gaseous SeHF, name: fluorohydridoselenium by CCSD(T)//ωB97X-D3(BJ) → electron affinity (adiabatic) 1.04 eV
glassy InGaZnO4, O atom (bonded to 1 In, 2 Ga and 1 Zn; 3.68 Å from the defect) at interstitial H (charge -1; as a hydroxyl; nearest metals Zn at 2.4 Å, Zn at 2.5 Å, Ga at 2.5 Å, Ga at 2.5 Å and In at 2.8 Å) by HSE06 on r2SCAN geometries (remark: such values missed their lab check; a learned potential made the glass; metals trap two of the electrons, and in HSE06 such forms are almost never as stable as charge +1; the sign means little, as η is near 1) → oxygen-17 quadrupolar coupling C_Q -2.76 MHz
h-BN in P63/mmc, Pt on B's site by hybrid DFT (HSE06) (remark: spin-orbit coupling matters here, and is left out; less sure for a partly filled d or f shell; the host's gap may be too narrow) → (+1/0) level relative to the valence band maximum 1.77 eV, donor ionization energy (+1/0) 3.74 eV, acceptor ionization energy (0/−1) 3.11 eV, (0/−1) level's depth below the conduction band minimum 2.40 eV, (−1/−2) level relative to the valence band maximum 4.34 eV, (−1/−2) level's depth below the conduction band minimum 1.17 eV
gaseous C2N2⁻, doublet, anion of: cyanogen by ωB97X-D3(BJ) → mode 1 harmonic frequency (6 modes sorted low to high) 155 1/cm, mode 2 harmonic frequency (6 modes sorted low to high) 249 1/cm, mode 3 harmonic frequency (6 modes sorted low to high) 279 1/cm, mode 4 harmonic frequency (6 modes sorted low to high) 843 1/cm, mode 5 harmonic frequency (6 modes sorted low to high) 1900 1/cm, mode 6 harmonic frequency (6 modes sorted low to high) 2174 1/cm
adsorbed CH2C(O)O on Ir(211) by rev-vdW-DF2 → d(C_ads–Ir_surf), shortest 2.21 Å, d(O_ads–Ir_surf), shortest 2.07 Å, intramolecular C–H bond length of the adsorbed species 1.10 Å, C–C bond length in the adsorbate 1.48 Å, intramolecular C–O bond length of the adsorbed species 1.29 Å
Mo(110) slab with a p(2×1) array of O adatoms in threefold-coordinated hollows (½ monolayer), O atom (bonded to C, and to Mo of the surface) of intact adsorbed RuCpEt(CO)2, at a coverage of 0.89/nm² by r2SCAN ΔSCF on r2SCAN+rVV10 geometries (remark: not checked against measurements) → core-level O 1s binding-energy shift (relative to O bonded to C in gaseous RuCpEt(CO)2, after adding the adsorbate-free surface's work function) -2.24 eV, initial-state part of the O 1s shift (relative to O bonded to C in gaseous RuCpEt(CO)2, after adding the adsorbate-free surface's work function) 0.66 eV, final-state (screening) part of the O 1s shift (relative to O bonded to C in gaseous RuCpEt(CO)2, after adding the adsorbate-free surface's work function) -2.90 eV
wurtzite aluminum nitride, interstitial Ca diffusion, path: the lowest for long-range travel within one plane, charge +2 by hybrid DFT (HSE06) (remark: not checked against measurements) → minimum eigenvalue of ΔPij = Pij(saddle) − ⟨Pij(ground state)⟩, averaged over orientations, P being the elastic dipole tensor (positive for expansion) -6.7 eV, ΔP2 (ΔP1 ≤ ΔP2 ≤ ΔP3), principal values of the saddle-point elastic dipole minus the orientation-averaged ground-state dipole, positive = expansive -6.7 eV, largest principal value of the saddle-point elastic dipole tensor relative to the orientationally averaged ground-state dipole tensor (positive for lattice expansion) 7.7 eV
amorphous oxide with a metal composition of In:Ga:Zn = 2:1:3, In atom (bonded to 6 O; 3.65 Å from the defect) at an O vacancy holding two H (charge 0; as two H on metals; the missing O was bonded to 1 In and 2 Zn; nearest metals Zn at 2.2 Å, In at 2.2 Å, Zn at 2.4 Å, In at 2.9 Å and Zn at 3.2 Å) by DFT (r2SCAN) (remark: such values missed their lab check, which had only other elements; a learned potential made the glass) → ¹¹⁵In nuclear quadrupole coupling constant (C_Q) -214 MHz, quadrupole asymmetry parameter η 0.12
proton dissociation step [Ru(C2H7NO)(H2O)4]^3+ <=> [Ru(C2H6NO)(H2O)4]^2+ + H^+ in water, ligand, in any protonation state: ethanolamine by ωB97M-V/SMD//B3LYP-D4 with no outer waters and a literature proton hydration energy (remark: this method missed its lab check; the method's mean absolute error on like measurements is 4.1 log units) → −log₁₀ Ka (T = 25 °C) -6.9, standard reaction Gibbs energy at 25 °C -39.2 kJ/mol
gas-phase dissociation TaEtCl3⁺ (rearranged) → TaCl3 + C2H5⁺ by ωB97M-V//ωB97X-D3(BJ) (remark: not checked against measurements; a ground state's spin is unsure; spin-contaminated) → reaction energy for dissociation at 0 K 3.90 eV
GaAs in F-43m, recoiling As atom, bonded to 4 Ga, 144-atom cell at 0 K, kicked about 3° off [100], 52° from pointing at a bonded neighbour, on a line that passes 1.9 Å from the Ga atom 4.3 Å ahead, one trajectory after a recoil of 13.1 eV by PBEsol on r2SCAN geometries (remark: not checked against measurements) → highest potential energy of any trajectory frame, referenced to the ideal crystal 9.83 eV
one added water molecule (whole or as two hydroxyls) in amorphous In-Zn oxide (In:Zn = 1:2), charge 0, as two hydroxyls, with O bonded to Zn at 2.07 Å, Zn at 2.09 Å, In at 2.19 Å, and O bonded to Zn at 2.17 Å, In at 2.20 Å, Zn at 2.21 Å by DFT (r2SCAN) (remark: a learned potential made the glass) → highest harmonic frequency from a partial Hessian of the defect atoms only 3312 1/cm, average Bader charge of those O atoms -1.30 e